Relaxed structures from a DFT study of C on S's site beside C on S's site across the layer in free-standing monolayer 2H-WS2

They can include metastable forms and reference structures, such as a clean host or a free molecule. Learned potentials proposed many of the starting structures, and made any amorphous part.

A slab (C2S160W81, charge -1, net moment 1 μB), relaxed in r2SCAN+rVV10:
243
Lattice="28.5298 0 0 -14.2649 24.7075 0 0 0 19" pbc="T T F"
S 3.164 1.825 7.93
S 6.343 1.825 7.934
S 9.51 1.829 7.937
S 12.68 1.829 7.937
S 15.85 1.829 7.937
S 19.019 1.828 7.937
S 22.187 1.825 7.934
S 25.366 1.825 7.93
S -1.577 4.572 7.93
S 1.577 4.573 7.93
S 4.749 4.572 7.944
S 7.922 4.573 7.937
S 11.094 4.574 7.937
S 14.265 4.575 7.937
S 17.436 4.574 7.937
S 20.607 4.573 7.937
S 23.781 4.572 7.945
S -3.167 7.325 7.934
S 0 7.325 7.938
S 3.167 7.325 7.934
S 6.337 7.32 7.937
S 9.508 7.32 7.937
S 12.679 7.32 7.937
S 15.851 7.32 7.937
S 19.022 7.32 7.938
S 22.193 7.32 7.937
S -4.753 10.068 7.938
S -1.584 10.07 7.936
S 1.584 10.07 7.936
S 4.753 10.068 7.937
S 7.923 10.066 7.937
S 11.094 10.066 7.937
S 14.265 10.066 7.937
S 17.436 10.066 7.937
S 20.606 10.066 7.937
S -6.339 12.812 7.937
S -3.169 12.813 7.937
S 0 12.814 7.937
S 3.169 12.813 7.937
S 6.339 12.812 7.937
S 9.509 12.812 7.937
S 12.68 12.812 7.937
S 15.85 12.812 7.937
S 19.021 12.812 7.937
S -7.924 15.557 7.937
S -4.754 15.557 7.937
S -1.585 15.558 7.937
S 1.585 15.558 7.937
S 4.754 15.557 7.937
S 7.924 15.557 7.937
S 11.094 15.558 7.937
S 14.265 15.559 7.937
S 17.435 15.558 7.937
S -9.508 18.302 7.937
S -6.338 18.301 7.937
S -3.169 18.302 7.937
S 0 18.302 7.937
S 3.169 18.302 7.937
S 6.338 18.301 7.937
S 9.508 18.302 7.937
S 12.679 18.305 7.937
S 15.85 18.305 7.937
S -11.09 21.047 7.934
S -7.921 21.046 7.936
S -4.753 21.046 7.937
S -1.584 21.046 7.937
S 1.584 21.046 7.937
S 4.753 21.046 7.937
S 7.921 21.046 7.936
S 11.09 21.047 7.934
S 14.265 21.054 7.945
S -12.679 23.801 7.93
S -9.506 23.79 7.938
S -6.337 23.79 7.936
S -3.169 23.791 7.937
S 0 23.791 7.937
S 3.169 23.791 7.937
S 6.337 23.79 7.936
S 9.506 23.79 7.938
S 12.679 23.801 7.93
C 0 1.83 8.63
W 3.174 -0.002 9.5
W 6.345 -0.002 9.499
W 9.512 -0.002 9.499
W 12.68 -0.001 9.499
W 15.849 -0.001 9.499
W 22.185 -0.002 9.499
W 25.356 -0.002 9.5
W 4.759 2.732 9.499
W 7.924 2.742 9.499
W 11.095 2.744 9.499
W 14.265 2.744 9.499
W 17.435 2.744 9.499
W 20.605 2.742 9.499
W 23.771 2.732 9.5
W 1.595 2.751 9.5
W 26.934 2.751 9.5
W -3.161 5.501 9.5
W 0 5.495 9.5
W 3.16 5.501 9.499
W 6.338 5.489 9.499
W 9.508 5.489 9.499
W 12.679 5.49 9.499
W 15.85 5.49 9.499
W 19.022 5.488 9.499
W 22.192 5.489 9.499
W -4.752 8.237 9.499
W -1.586 8.241 9.5
W 1.586 8.241 9.499
W 4.752 8.237 9.499
W 7.922 8.236 9.499
W 11.094 8.235 9.499
W 14.265 8.235 9.499
W 17.436 8.235 9.499
W 20.608 8.236 9.499
W -6.339 10.982 9.499
W -3.168 10.984 9.499
W 0 10.984 9.499
W 3.168 10.984 9.499
W 6.339 10.982 9.499
W 9.509 10.981 9.499
W 12.679 10.981 9.499
W 15.85 10.981 9.499
W 19.021 10.981 9.499
W -7.924 13.727 9.499
W -4.754 13.728 9.499
W -1.585 13.729 9.499
W 1.585 13.729 9.499
W 4.754 13.728 9.499
W 7.924 13.727 9.499
W 11.094 13.727 9.499
W 14.265 13.728 9.499
W 17.436 13.727 9.499
W -9.508 16.472 9.499
W -6.338 16.472 9.499
W -3.169 16.472 9.499
W 0 16.472 9.499
W 3.169 16.472 9.499
W 6.338 16.472 9.499
W 9.508 16.472 9.499
W 12.679 16.474 9.499
W 15.85 16.474 9.499
W -11.092 19.219 9.499
W -7.922 19.216 9.499
W -4.753 19.216 9.499
W -1.584 19.217 9.499
W 1.584 19.217 9.499
W 4.753 19.216 9.499
W 7.922 19.216 9.499
W 11.092 19.219 9.499
W 14.265 19.219 9.499
W -12.667 21.965 9.5
W -9.506 21.959 9.499
W -6.337 21.96 9.499
W -3.168 21.961 9.499
W 0 21.961 9.499
W 3.168 21.961 9.499
W 6.337 21.96 9.499
W 9.506 21.959 9.499
W 12.667 21.965 9.5
W 4.753 24.705 9.499
W 14.265 24.696 9.501
C 0 1.831 10.371
S 3.164 1.825 11.069
S 6.343 1.825 11.064
S 9.51 1.829 11.061
S 12.68 1.829 11.062
S 15.85 1.829 11.062
S 19.019 1.828 11.061
S 22.187 1.825 11.065
S 25.365 1.825 11.07
S -1.577 4.573 11.07
S 1.577 4.573 11.07
S 4.749 4.572 11.054
S 7.922 4.573 11.061
S 11.094 4.574 11.061
S 14.265 4.575 11.061
S 17.436 4.574 11.061
S 20.607 4.573 11.061
S 23.78 4.572 11.055
S -3.167 7.326 11.065
S 0 7.326 11.061
S 3.167 7.326 11.065
S 6.337 7.32 11.061
S 9.508 7.32 11.061
S 12.679 7.32 11.061
S 15.851 7.32 11.061
S 19.022 7.32 11.061
S 22.193 7.32 11.061
S -4.753 10.068 11.061
S -1.584 10.07 11.062
S 1.584 10.07 11.062
S 4.753 10.068 11.061
S 7.923 10.066 11.061
S 11.094 10.066 11.061
S 14.265 10.066 11.061
S 17.436 10.066 11.061
S 20.606 10.066 11.061
S -6.339 12.812 11.062
S -3.169 12.813 11.062
S 0 12.814 11.062
S 3.169 12.813 11.062
S 6.339 12.812 11.062
S 9.509 12.812 11.061
S 12.68 12.812 11.061
S 15.85 12.812 11.061
S 19.021 12.812 11.061
S -7.924 15.557 11.062
S -4.754 15.557 11.062
S -1.585 15.558 11.062
S 1.585 15.558 11.062
S 4.754 15.557 11.062
S 7.924 15.557 11.062
S 11.094 15.558 11.061
S 14.265 15.559 11.061
S 17.435 15.558 11.061
S -9.508 18.302 11.061
S -6.338 18.301 11.062
S -3.169 18.302 11.062
S 0 18.302 11.062
S 3.169 18.302 11.062
S 6.338 18.301 11.062
S 9.508 18.302 11.061
S 12.679 18.305 11.061
S 15.85 18.305 11.061
S -11.089 21.047 11.065
S -7.921 21.046 11.062
S -4.753 21.046 11.062
S -1.584 21.046 11.062
S 1.584 21.046 11.062
S 4.753 21.046 11.062
S 7.921 21.046 11.062
S 11.089 21.047 11.065
S 14.265 21.054 11.055
S -12.678 23.8 11.07
S -9.505 23.79 11.061
S -6.337 23.79 11.062
S -3.169 23.791 11.062
S 0 23.791 11.062
S 3.169 23.791 11.062
S 6.337 23.79 11.062
S 9.505 23.79 11.061
S 12.678 23.8 11.07

A slab (C2S70W36, charge -2), relaxed in rev-vdW-DF2:
108
Lattice="19.0394 0 0 -9.5197 16.4886 0 0 0 19" pbc="T T F"
S 3.163 1.836 7.912
S 6.346 1.827 7.919
S 9.52 1.829 7.927
S 12.693 1.827 7.919
S 15.877 1.836 7.911
S -1.585 4.569 7.912
S 1.585 4.569 7.912
S 4.755 4.578 7.935
S 7.932 4.577 7.926
S 11.108 4.577 7.926
S 14.284 4.578 7.934
S -3.168 7.33 7.919
S 0 7.32 7.928
S 3.169 7.33 7.919
S 6.343 7.328 7.927
S 9.52 7.328 7.929
S 12.697 7.329 7.926
S -4.757 10.078 7.927
S -1.585 10.076 7.925
S 1.585 10.076 7.925
S 4.757 10.078 7.927
S 7.931 10.079 7.926
S 11.108 10.079 7.926
S -6.342 12.828 7.919
S -3.173 12.826 7.924
S 0 12.824 7.926
S 3.172 12.826 7.924
S 6.342 12.827 7.919
S 9.52 12.83 7.934
S -7.942 15.58 7.912
S -4.767 15.577 7.928
S -1.588 15.571 7.924
S 1.587 15.571 7.924
S 4.767 15.577 7.927
S 7.942 15.58 7.911
C 0 1.833 8.628
W 3.165 0.005 9.5
W 6.347 0 9.5
W 12.692 -0.001 9.5
W 15.875 0.005 9.499
W 4.767 2.737 9.501
W 7.929 2.742 9.5
W 11.11 2.742 9.5
W 14.272 2.736 9.5
W 1.599 2.756 9.5
W 17.439 2.756 9.5
W -3.167 5.508 9.5
W 0 5.486 9.5
W 3.167 5.508 9.501
W 6.346 5.496 9.5
W 9.52 5.492 9.5
W 12.694 5.496 9.5
W -4.753 8.244 9.5
W -1.587 8.245 9.5
W 1.587 8.245 9.5
W 4.753 8.244 9.5
W 7.93 8.246 9.5
W 11.11 8.246 9.5
W -6.343 10.999 9.5
W -3.17 10.995 9.5
W 0 10.993 9.5
W 3.169 10.994 9.5
W 6.343 10.999 9.5
W 9.52 10.993 9.5
W -7.92 13.74 9.5
W -4.759 13.74 9.5
W -1.586 13.74 9.5
W 1.586 13.74 9.5
W 4.759 13.74 9.5
W 7.919 13.74 9.5
W 0 16.484 9.5
W 9.519 16.474 9.5
C 0 1.833 10.373
S 3.162 1.836 11.089
S 6.346 1.827 11.081
S 9.52 1.829 11.073
S 12.694 1.827 11.081
S 15.877 1.836 11.088
S -1.585 4.569 11.089
S 1.585 4.569 11.089
S 4.755 4.578 11.066
S 7.932 4.577 11.074
S 11.108 4.577 11.074
S 14.284 4.577 11.065
S -3.169 7.33 11.081
S 0 7.32 11.073
S 3.169 7.33 11.081
S 6.343 7.329 11.074
S 9.52 7.328 11.071
S 12.697 7.328 11.074
S -4.757 10.078 11.073
S -1.585 10.076 11.076
S 1.585 10.076 11.076
S 4.757 10.078 11.073
S 7.931 10.079 11.074
S 11.108 10.079 11.074
S -6.343 12.828 11.081
S -3.173 12.826 11.076
S 0 12.824 11.075
S 3.172 12.826 11.076
S 6.342 12.828 11.081
S 9.519 12.83 11.066
S -7.942 15.58 11.088
S -4.767 15.577 11.073
S -1.587 15.571 11.076
S 1.588 15.571 11.076
S 4.767 15.577 11.072
S 7.942 15.58 11.088

A slab (C2S160W81, charge -2), relaxed in r2SCAN+rVV10:
243
Lattice="28.5298 0 0 -14.2649 24.7075 0 0 0 19" pbc="T T F"
S 3.158 1.837 7.924
S 6.338 1.826 7.933
S 9.508 1.828 7.938
S 12.679 1.828 7.938
S 15.85 1.828 7.938
S 19.022 1.827 7.939
S 22.192 1.826 7.932
S 25.372 1.837 7.923
S -1.584 4.562 7.923
S 1.584 4.562 7.923
S 4.753 4.574 7.946
S 7.923 4.573 7.938
S 11.094 4.573 7.938
S 14.265 4.573 7.938
S 17.436 4.573 7.938
S 20.607 4.572 7.938
S 23.777 4.574 7.945
S -3.166 7.321 7.932
S 0 7.309 7.941
S 3.166 7.321 7.933
S 6.336 7.32 7.938
S 9.508 7.319 7.939
S 12.679 7.319 7.939
S 15.851 7.319 7.939
S 19.022 7.319 7.939
S 22.194 7.321 7.938
S -4.751 10.066 7.939
S -1.583 10.064 7.938
S 1.583 10.064 7.938
S 4.751 10.066 7.939
S 7.922 10.066 7.938
S 11.093 10.066 7.939
S 14.265 10.066 7.939
S 17.436 10.066 7.939
S 20.608 10.066 7.938
S -6.338 12.812 7.938
S -3.168 12.812 7.938
S 0 12.812 7.938
S 3.168 12.812 7.938
S 6.338 12.812 7.938
S 9.508 12.812 7.938
S 12.679 12.813 7.939
S 15.851 12.813 7.939
S 19.022 12.812 7.938
S -7.923 15.558 7.938
S -4.753 15.557 7.938
S -1.584 15.557 7.938
S 1.584 15.557 7.938
S 4.753 15.557 7.938
S 7.923 15.558 7.938
S 11.094 15.559 7.938
S 14.265 15.559 7.939
S 17.436 15.559 7.938
S -9.509 18.305 7.938
S -6.339 18.303 7.938
S -3.169 18.302 7.938
S 0 18.302 7.938
S 3.169 18.302 7.938
S 6.339 18.303 7.938
S 9.509 18.305 7.938
S 12.678 18.305 7.938
S 15.851 18.305 7.938
S -4.755 21.047 7.938
S -1.585 21.046 7.938
S 1.585 21.046 7.938
S 4.755 21.047 7.938
S 7.925 21.05 7.938
S 14.265 21.05 7.945
S -11.092 21.051 7.932
S -7.926 21.05 7.938
S 11.092 21.051 7.932
S -12.692 23.8 7.924
S -9.52 23.798 7.941
S -6.343 23.792 7.938
S -3.171 23.791 7.938
S 0 23.791 7.938
S 3.171 23.791 7.938
S 6.343 23.791 7.938
S 9.52 23.798 7.94
S 12.692 23.8 7.923
C 0 1.831 8.64
W 3.158 0.007 9.5
W 6.338 0.001 9.5
W 9.509 -0.002 9.5
W 22.191 0.001 9.5
W 25.372 0.007 9.499
W 4.761 2.737 9.501
W 7.921 2.74 9.5
W 11.094 2.743 9.5
W 14.265 2.742 9.5
W 17.435 2.743 9.5
W 20.609 2.74 9.5
W 23.769 2.737 9.5
W 1.596 2.752 9.5
W 26.933 2.752 9.5
W -3.166 5.5 9.5
W 0 5.477 9.5
W 3.166 5.5 9.501
W 6.34 5.491 9.5
W 9.508 5.488 9.5
W 12.679 5.488 9.5
W 15.851 5.488 9.5
W 19.021 5.487 9.5
W 22.19 5.491 9.5
W -4.749 8.235 9.5
W -1.585 8.234 9.5
W 1.585 8.234 9.501
W 4.749 8.235 9.5
W 7.921 8.236 9.5
W 11.094 8.235 9.5
W 14.265 8.235 9.5
W 17.436 8.235 9.5
W 20.609 8.236 9.5
W -6.337 10.982 9.5
W -3.166 10.983 9.5
W 0 10.982 9.5
W 3.166 10.983 9.5
W 6.337 10.982 9.5
W 9.508 10.982 9.5
W 12.679 10.982 9.5
W 15.851 10.982 9.5
W 19.022 10.982 9.5
W -7.922 13.728 9.5
W -4.753 13.728 9.5
W -1.584 13.728 9.5
W 1.584 13.728 9.5
W 4.753 13.728 9.5
W 7.923 13.728 9.5
W 11.093 13.728 9.5
W 14.265 13.728 9.5
W 17.436 13.728 9.5
W -9.508 16.474 9.5
W -6.338 16.473 9.5
W -3.169 16.473 9.5
W 0 16.472 9.5
W 3.169 16.473 9.5
W 6.338 16.473 9.5
W 9.508 16.474 9.5
W 12.679 16.474 9.5
W 15.851 16.474 9.5
W -11.092 19.223 9.5
W -7.923 19.219 9.5
W -4.753 19.217 9.5
W -1.584 19.217 9.5
W 1.584 19.217 9.5
W 4.753 19.217 9.5
W 7.923 19.219 9.5
W 11.092 19.223 9.5
W 14.265 19.217 9.5
W -12.67 21.961 9.5
W -9.512 21.963 9.5
W -6.339 21.962 9.5
W -3.169 21.961 9.5
W 0 21.961 9.5
W 3.169 21.961 9.5
W 6.339 21.962 9.5
W 9.511 21.963 9.5
W 12.67 21.961 9.5
W -1.585 24.705 9.5
W 1.585 24.705 9.5
W 4.756 24.703 9.5
W 14.265 24.695 9.5
C 0 1.831 10.36
S 3.158 1.837 11.077
S 6.338 1.826 11.068
S 9.508 1.828 11.062
S 12.679 1.828 11.062
S 15.85 1.828 11.062
S 19.022 1.827 11.061
S 22.192 1.826 11.067
S 25.372 1.836 11.076
S -1.585 4.561 11.077
S 1.584 4.562 11.077
S 4.753 4.574 11.055
S 7.923 4.573 11.062
S 11.094 4.573 11.062
S 14.265 4.573 11.062
S 17.436 4.573 11.062
S 20.607 4.572 11.062
S 23.777 4.574 11.055
S -3.166 7.321 11.068
S 0 7.309 11.06
S 3.166 7.321 11.068
S 6.336 7.321 11.062
S 9.508 7.319 11.061
S 12.679 7.319 11.062
S 15.851 7.319 11.062
S 19.022 7.319 11.061
S 22.194 7.32 11.062
S -4.751 10.066 11.061
S -1.583 10.064 11.062
S 1.583 10.064 11.062
S 4.751 10.066 11.061
S 7.922 10.066 11.062
S 11.093 10.066 11.062
S 14.265 10.066 11.062
S 17.436 10.066 11.062
S 20.608 10.066 11.062
S -6.338 12.812 11.062
S -3.168 12.812 11.062
S 0 12.812 11.062
S 3.168 12.812 11.062
S 6.338 12.812 11.062
S 9.508 12.812 11.062
S 12.679 12.813 11.062
S 15.851 12.813 11.062
S 19.022 12.812 11.062
S -7.923 15.558 11.062
S -4.753 15.557 11.062
S -1.584 15.557 11.063
S 1.584 15.557 11.063
S 4.753 15.557 11.062
S 7.923 15.558 11.062
S 11.094 15.559 11.062
S 14.265 15.559 11.061
S 17.436 15.559 11.062
S -9.509 18.305 11.062
S -6.339 18.303 11.062
S -3.169 18.302 11.063
S 0 18.302 11.063
S 3.169 18.302 11.063
S 6.339 18.303 11.062
S 9.509 18.305 11.062
S 12.678 18.305 11.062
S 15.851 18.305 11.062
S -4.755 21.047 11.062
S -1.585 21.046 11.063
S 1.585 21.046 11.063
S 4.755 21.047 11.062
S 14.265 21.05 11.055
S -11.093 21.051 11.068
S -7.926 21.05 11.062
S 7.926 21.05 11.062
S 11.092 21.051 11.067
S -12.692 23.8 11.077
S -9.52 23.798 11.06
S -6.343 23.792 11.062
S -3.171 23.791 11.062
S 0 23.791 11.062
S 3.171 23.791 11.062
S 6.343 23.792 11.062
S 9.52 23.798 11.059
S 12.692 23.8 11.077
